Simulation summary

Task: estimate the r²SCAN result for the CaCu5-type Cu5Y (30-31) surface (space group #191).
Answer: electron work function 3.85 eV

Q: What does r²SCAN give for the Ag3Sc (010) surface (space group #59)?
A: The electron work function is 4.10 eV.

Q: What does r²SCAN give for the (01-11) surface of Pd2In3 (space group P-3m1)?
A: The electron work function is 4.21 eV.

When Dy (A3 (hcp), P63/mmc) is measured, the work function is 3.09 eV (thermionic).
Q: What does r²SCAN+rVV10 give for the (10-15) surface of Dy (space group P63/mmc)?
A: The electron work function is 2.90 eV.

Q: What does r²SCAN+rVV10 give for the parkerite-type Bi2Rh3S2 (001) surface?
A: The electron work function is 4.60 eV.

Q: What does r²SCAN give for the GaHf4Si (211) surface (space group #124)?
A: The electron work function is 4.21 eV.

Q: What does r²SCAN give for the PtPdSi2 (011) surface (space group #11)?
A: The electron work function is 4.91 eV.

Task: estimate the r²SCAN result for the (321) surface of BaHg (space group Pm-3m).
Answer: electron work function 2.43 eV

Q: What does r²SCAN+rVV10 give for the Rh2NiSe4 (30-1) surface (space group #12)?
A: The electron work function is 5.30 eV.

Q: What does r²SCAN give for the InCu4Y (100) surface (space group #216)?
A: The electron work function is 3.03 eV.

Task: estimate the r²SCAN result for the (001) surface of Ta2Co (space group I4/mcm) (no spin).
Answer: electron work function 4.17 eV

Task: estimate the r²SCAN result for the Sn3GaSc2 (116) surface (space group #141).
Answer: electron work function 3.98 eV